Simulation summary

Compound	Symmetry	Case	Functional	Remark	Result
InAlSb2	Pmn2_1, no. 31	-	DFT (PBEsol)	-	calculated smallest direct gap 0.445 eV
Ta2WMoSe8	Pmm2	+1.2% biaxial strain in the (010) plane	DFT-LDA	doubtful	density of states within about 0.4 eV of the Fermi level 0.467 states/eV per atom